Calculated properties

ordered In0.5Ga0.5P0.5As0.5 (100) surface (Pmn21, no. 31), slab thickness = 6.2 Å
functional: SevenNet-l3i5+D3(BJ) (machine-learned potential)
surface energy per unit area: 0.82 J m-2